Simulation summary

Formula & Symmetry & Case & Method & Surface energy [J/m2] \\
\hline
Ba2CaWO6 & Fm-3m & (110) surface, 11.8 Å film & r2SCAN meta-GGA & 1.07 \\